We ran optB88-vdW//rev-vdW-DF2 on cyclo[CH2CH2CH2CH2CH2CH2](ads) on Co(0001) (remark: the same calculation in rev-vdW-DF2 missed its lab check on binding energies) and found that its Gibbs free energy change on adsorption (harmonic) at 200 °C and 10 Pa is 0.38 eV, its Gibbs free energy change on adsorption (harmonic) at 300 °C and 10 Pa is 0.60 eV and its Gibbs free energy change on adsorption (harmonic) at 400 °C and 10 Pa is 0.82 eV.